DFT results

TaPt (P4/mmm), (101) surface, 4.6 Å film by r2SCAN → work function φ 4.74 eV
La<sub>2</sub>Ir<sub>3</sub>PtSn<sub>4</sub> (P-4m2), neutral vacant Ir site (Va<sub>Ir</sub>) (5-fold site), periodic cell with 30 atoms by r2SCAN → electronic density of states near the Fermi level (within about 0.4 eV) 0.619 states/eV per atom
MgAg<sub>2</sub>GeSe<sub>4</sub> (I-4), (100) surface, 5.9 Å thick layer by HSE06 → computed min. direct gap 2.759 eV
SrLaPt2As2 (P-3m1), (11-20) surface, 6.4 Å film by r2SCAN → E<sub>surf</sub> 1.15 J/m²
Zr<sub>6</sub>AlO (R-3), (11-20) surface, 12.5 Å thick layer by HSE06 (remark: doubtful: it includes the strain energy of another functional's geometry) → E<sub>surf</sub> 2.08 J/m²
BiTeS (C2/m), (001) surface, 11.3 Å thick layer by HSE06 → computed band gap E<sub>g</sub> 1.00 eV
CdGeP<sub>2</sub> chalcopyrite, Bi-for-Ge substitution (Bi<sub>Ge</sub>), 1 in every 10 substituted by HSE06 → unit cell dimension a 5.788 Å, c-axis lattice parameter 11.01 Å, mean dopant-site bond length (CN = 4) 2.659 Å, atomic volume change ΔΩ/Ω<sub>0</sub> 2.497 %
Mg3Se2Te (Cc), (010) surface, 19.4 Å film by HSE06 → CBM depth below vacuum 3.28 eV
Mn3CoFe6Ni6 (I4mm) by MACE-MPA-0 (machine-learned potential) → polycrystalline transverse sound velocity 2.996 km/s, θ<sub>D</sub> from elastic constants 439.5 K
TaNiAl<sub>2</sub>, (110)-oriented film, thickness t ≈ 8 Å (ordered-cell indices), Ti substitution at the outermost Al sites by HSE06 → electronic density of states near the Fermi level (within about 0.2 eV) 0.413 states/eV per atom
La<sub>2</sub>FeCoCGe<sub>2</sub> (Cm) by LDA (remark: doubtful: it includes the strain energy of another functional's geometry) → E<sub>form</sub> -0.56 eV/atom
Cd7Se6Te (R3m), Bi substituting for Cd (site 5 of 7), 1 in 21 by optB86b-vdW (remark: doubtful: it includes the strain energy of another functional's geometry) → substitutional energy 1.72 eV
MgO (Fm-3m), Co-for-Mg substitution (Co<sub>Mg</sub>), 1 in every 27 substituted by mBJ → net spin magnetic moment per cell 3 μ_B, largest on-site spin moment 2.726 μ_B
Ti2FeRh5B2 (P4/mbm), neutral Rh vacancy (4-fold site), 40-atom cell by mBEEF (remark: doubtful) → electron spin polarization in an energy window around E<sub>F</sub> -10.75 %, net spin magnetic moment per cell 19.41 μ_B
GaAl2As3 (Pmn21), (100) surface, 10.0 Å film by HISS → computed band gap E<sub>g</sub> 1.67 eV
Sc<sub>3</sub>Pd<sub>2</sub>Ga<sub>4</sub> (P-6) by HSE06 → computed band gap E<sub>g</sub> 0.00 eV